DFT results

Formula, Case, Method, Rise of the leaving fragment at t = 120.43 fs [Å], Rise of the leaving fragment at t = 147.43 fs [Å], Rise of the leaving fragment at t = 183.43 fs [Å], Rise of the leaving fragment at t = 234.12 fs [Å], Rise of the leaving fragment at t = 297.11 fs [Å], Rise of the leaving fragment at t = 360.11 fs [Å]
"initially bare m-HfO2(-111) in which O has been exchanged for S, 6.9 per nm²", "recoil ejection of HfS from the surface, kick along the outward normal to the group HfS as a whole with ligands that it shared with its neighbours, which has 4 Hf-S and 1 S-Hf bonds to the surface and whose Hf lies 1.21 Å below the highest atom, 1.31 nm² cell at 0 K, one trajectory after a recoil of 16.34 eV, the departing fragment being the kicked atoms with any ligands that hung on them, less any that have broken away", r2SCAN molecular dynamics, 3.55, 4.00, 4.50, 5.00, 5.51, 6.02